First-principles data

1. CsBiGeTe3 (P21/m): r²SCAN+rVV10 m_h* along b 0.25 m_e, effective mass of holes in the [101] direction 0.68 m_e, effective mass of holes at an angle of 16° to [10−1] 11 m_e
2. CaCN2 (P21/c): r²SCAN shifted to the HSE06 gap 589 nm index of refraction with vibration direction nearly normal to (001) 1.65, refractive index at 589 nm for light polarized along b 1.99, 589 nm refractive index along an indicatrix axis inclined at 8° to a 1.99
3. Ba5TaN4F2 (Amm2): DFT (r2SCAN) elastic constant C11 101 GPa, elastic constant C12 48.7 GPa, elastic constant C13 39.4 GPa, elastic constant C22 78.6 GPa, elastic constant C23 36.9 GPa, elastic constant C33 118 GPa
4. CaFe(SO4)2 (C2/m): r²SCAN+U m*_DOS (electrons) 25 m_e, electron effective density of states (Nc) at 300 K 3.2e+21 cm^-3, ΔE to next CB (same spin) 0.08 eV, effective mass of holes 13 m_e, m_dh* 13 m_e, N_V (300 K) 1.2e+21 cm^-3
5. Tl2SrVCl6 (R-3): r²SCAN+U+rVV10 electron effective mass in the ab plane 0.89 m_e, c-axis electron effective mass 0.61 m_e
6. Ba3PdTe2O9 (P-3m1): DFT (r2SCAN) average Ba Bader charge 1.62 e, average Pd Bader charge 1.01 e, average Te Bader charge 2.82 e, average O Bader charge -1.28 e
7. Sc4In3Sn (Pmma): DFT (r2SCAN) total magnetic moment per atom 0.32 μB/atom
8. Cs2AgICl6 (I4/mmm): r²SCAN+rVV10 shifted to the HSE06 gap photon energy hν at the 10 per micron onset of direct absorption 0.65 eV, ideal solar conversion efficiency of a 0.5 micron thick PV cell without phonon-assisted absorption 13.5 %
9. Ba2Au6GaSi2 (R-3m): DFT (r2SCAN) colour parameter L* 78, CIELAB a* -2, CIELAB b* (+ yellow, − blue) 8, CIE 1976 a,b chroma 9
10. LaNiAl4 (Cmcm): DFT (r2SCAN) occupation n_3p per Al atom 2.1, centroid of the occupied Al 3p PDOS (E_F = 0) -3.26 eV
11. ScNi2Al4 (Pnma): DFT (r2SCAN) closest Ni–Al contact distance 2.36 angstrom, closest Sc–Al contact distance 2.84 angstrom
12. BaMgIn2Al (I-4m2): DFT (r2SCAN) reflectance trough wavelength 530 nm, reflectance at the dip 54 %
13. ordered K1.5Na0.5MgPb (Pm): DFT (r2SCAN) mean atomic volume 38.0 A^3/atom
14. NaGaAs (C2/m): DFT (r2SCAN) E_f -0.51 eV atom⁻¹
15. La4Ir7Ge6 (Im-3m): DFT (r2SCAN) closest Ir–Ge contact distance 2.60 angstrom, closest La–Ir contact distance 3.05 angstrom
16. AgHf2S4 (Fd-3m): DFT (r2SCAN) mean Ag Bader volume 21.5 Å³, mean Hf Bader volume 12.9 Å³, mean S Bader volume 25.8 Å³
17. GaAsSeS3 (P1): r²SCAN+rVV10 E_f -0.33 eV atom⁻¹
18. Li4InSbO6 (C2): DFT (r2SCAN) convex hull distance ΔE_hull 0.0 meV atom⁻¹, E_coh per atom 4.36 eV atom⁻¹, theoretical density 4.98 g/cm^3, SOC-corrected formation energy -1.999 eV atom⁻¹
19. La3Pd9PtB2 (P-3m1): DFT (r2SCAN) worst-axis ρ_0λ 31.7 ×10⁻¹⁶ Ω m²
20. La4NiBr5 (Immm): r²SCAN+rVV10 degree of spin polarisation at the Fermi energy 12 %
21. Ca2PdGe (Amm2): DFT (r2SCAN) closest Pd–Ge contact distance 2.48 angstrom, closest Ca–Ge contact distance 2.98 angstrom, closest Ca–Pd contact distance 2.99 angstrom
22. BaZnBe2(BO3)2F2 (P-3): GW (G₀W₀@r²SCAN) calculated bandgap 8.58 eV
23. Ba5Al (C2/m): DFT (r2SCAN) mean atomic volume 55.9 A^3/atom
24. CuAgZn6 (P-6m2): DFT (r2SCAN) E_f -0.05 eV atom⁻¹